## BaMgF4(010) with a Ti(10-11) overlayer
r²SCAN+rVV10 results
remark: this method failed a lab check: work of separation
W_sep: 0.818 J m⁻²

## bcc W(100) with a CoB(110) overlayer, fit 3
r²SCAN+rVV10 results
W_sep: 6.12 J m⁻²
shortest distance across the interface: 2.10 Å
work function difference (CoB minus W): 0.917 eV

## R-3m KDyS2(0001) on I-42d CuGaSe2(101)
r²SCAN+rVV10 results
W_sep: 0.242 J m⁻²
shortest distance across the interface: 3.15 Å
interfacial dipole energy: -2.59 eV

## AuSn4(001) with a HfSi(001) overlayer
r²SCAN+rVV10 results
W_sep: 1.89 J m⁻²
shortest distance across the interface: 2.57 Å
work function difference (HfSi minus AuSn4): -0.614 eV

## SrF2(110) with a SnO2(100) overlayer
r²SCAN+rVV10 results
W_sep: 0.707 J m⁻²
shortest distance across the interface: 2.02 Å
interfacial dipole energy: 2.17 eV

## Sn(100) on NbN(001) (rock salt structure)
r²SCAN+rVV10 results
W_sep: 1.14 J m⁻²
adhesion work (no more than twice the surface energy of the metal): 1.14 J m⁻²
equilibrium wetting angle θ_eq: 23.2 deg
interfacial spacing d: 2.69 Å

## Pm-3m LaSn3(111) on R-3m Sr3V2O8(0001)
r²SCAN+rVV10 results
remark: this method failed a lab check: work of separation
W_sep: 0.694 J m⁻²

## MgGeO3(110) with a tetragonal ZrO2(001) overlayer
r²SCAN+rVV10 results
W_sep: 1.55 J m⁻²
shortest distance across the interface: 1.96 Å
interfacial dipole energy: 0.448 eV

## F-43m GaP(111)B on P-3m1 SnS2(0001)
r²SCAN+rVV10 results
W_sep: 0.543 J m⁻²
shortest distance across the interface: 2.30 Å
interfacial dipole energy: -0.757 eV

## I-42m V3S(110) on F-43m CdTe(100), fit 2
r²SCAN+rVV10 results
remark: this method failed a lab check: work of separation
W_sep: 1.48 J m⁻²

## ferroelectric orthorhombic ZrO2(100) with a BaWO4(101) overlayer
r²SCAN+rVV10 results
W_sep: 0.637 J m⁻²
shortest distance across the interface: 2.19 Å
interfacial dipole energy: -2.08 eV

## Cmcm SrSn(010) on P-3m1 Ni2In3(0001), fit 3
r²SCAN+rVV10 results
W_sep: 1.03 J m⁻²
shortest distance across the interface: 3.08 Å
work function difference (SrSn minus Ni2In3): -2.34 eV

## NbPd3(101) with a MgPd(111) overlayer
r²SCAN+rVV10 results
W_sep: 3.75 J m⁻²
shortest distance across the interface: 2.51 Å
work function difference (MgPd minus NbPd3): -0.203 eV

## GaAs(110) with a B(11-20) overlayer
r²SCAN+rVV10 results
W_sep: 1.65 J m⁻²
shortest distance across the interface: 1.98 Å
interfacial dipole energy: -0.752 eV

## BiTi8O7(010) with a Na(111) overlayer
r²SCAN+rVV10 results
W_sep: 0.806 J m⁻²
shortest distance across the interface: 2.29 Å
work function difference (Na minus BiTi8O7): -1.44 eV

## Pnma PdSi(111) on Pnma PdGe(111), fit 2
r²SCAN+rVV10 results
W_sep: 3.20 J m⁻²
shortest distance across the interface: 2.43 Å
work function difference (PdSi minus PdGe): 0.289 eV